DFT results

Task: estimate the DD-r2SCAN result for Au on Zr's site in monoclinic ZrO2 in P21/c (net spin 1 μB at charge 0 and 0 μB at charge -1) (remark: one charge is never the lowest (negative U); such values missed their lab check).
Answer: vertical optical emission energy, conduction band to defect, charge 0 before capture 2.99 eV and vertical optical ionization energy, electron to the conduction band, initial charge state -1 5.80 eV